formula	method	remark	spacing [Å]	interface dipole [eV]
MoS2 on MoO3	r²SCAN+rVV10	unreliable, as it has next to no gap	2.916	-0.745